## amorphous InGaZnO4, O atom (bonded to 3 In; 3.25 Å from the defect) at an O vacancy (charge 0; the missing O was bonded to 3 In and 1 Ga; nearest metals Ga at 1.8 Å, In at 2.0 Å, In at 2.3 Å, In at 2.6 Å and Ga at 3.6 Å)
LAK on r2SCAN geometries results
remark: such values missed their lab check; a learned potential made the glass; it may ionize in a larger cell
electric quadrupole coupling constant C_Q of the O-17 nucleus: 4.06 MHz